[HSE] BaCaAs2 [P-6m2], (11-20) surface, 11.8 Å film: EA = 2.8 eV
[HSE] ZrO2 [C2/m], (001) surface, 13.0 Å film: EA = 3.4 eV [lab value: ZrO2 (phase not stated): electron affinity = 2.4 eV]
[HSE] triclinic Mg2CuAs2O8 [P-1], (001) facet, d_slab = 6.2 Å: EA = 4.9 eV
[GGA-PBEsol] SnGe2SeTe2 [Cm], (010) surface, 6.3 Å film: EA = 4.3 eV
[TASK] tetragonal MgTe [P42/mnm], (100) facet, d_slab = 15.5 Å: EA = 2.3 eV
[HISS] LaPdP [P63/mmc], (11-20) surface, 8.5 Å film: EA = 2.8 eV
[HSE12] orthorhombic Cu2HgGeSe2Te2 [Fmm2], (110) facet, d_slab = 11.9 Å: EA = 4.6 eV
[rVV10] rhombohedral SiP [R-3m], isolated sheet, thickness of 3 layers: EA = 4.3 eV
[HSE] orthorhombic RbAu2AsS4 [I222], (010) facet, d_slab = 11.8 Å: EA = 3.6 eV
[r²SCAN] orthorhombic ordered Ga0.5In0.5As [Pmc21], (110) facet, d_slab = 3.6 Å: EA = 3.5 eV
[HSE] cubic CoPSe [P213], (001) facet, d_slab = 5.5 Å: EA = 4.6 eV
[GGA-PBEsol] orthorhombic CaHOF [Pmn21], (010) facet, d_slab = 11.1 Å: EA = 1.6 eV
[LDA] trigonal BaRhO6I [P312], (11-20) facet, d_slab = 10.5 Å: EA = 4.8 eV
[HSE12s] Ag2TeO3 [P21/c], (001) surface, 3.6 Å film: EA = 2.2 eV
[vdW-DF3-opt2] monoclinic ordered Cd0.4Zn0.6S [C2], (100) facet, d_slab = 17.6 Å: EA = 4.9 eV
[rMS-RPBEl] PbSbO2I, film, in (110) orientation,, slab thickness of about 11 Å, surface indexed in the ordered cell: EA = 3.3 eV
[rev-vdW-DF2] orthorhombic Cs2LiSb [Cmcm], (010) facet, d_slab = 17.5 Å: EA = 2.2 eV
[HSE12s] monoclinic In2ZrF6 [C2/m], (010) facet, d_slab = 7.7 Å: EA = 3.1 eV
[HSE] BaTiNiAs2, (100) film, about 12 Å thick (remark: doubtful): EA = 3.2 eV
[GGA-PBEsol] ScBi3S6 [P21/m], (001) surface, 11.0 Å film: EA = 3.8 eV
[LDA] monoclinic Sn3S3Se2Te [Cm], isolated sheet, thickness of 2 layers (remark: doubtful: the smearing may have much effect on the result): EA = 5.9 eV
[GGA-PBEsol] Na4AgI5 [R-3m], (11-20) surface, 4.5 Å film: EA = 2.5 eV
[GGA-PBEsol] trigonal ordered Mg0.25Cd0.25Zn0.5Te [P3m1], (11-20) facet, d_slab = 6.6 Å: EA = 3.5 eV
[r²SCAN] orthorhombic Lu2ZrO5 [Cmcm], (001) facet, d_slab = 10.7 Å: EA = 1.1 eV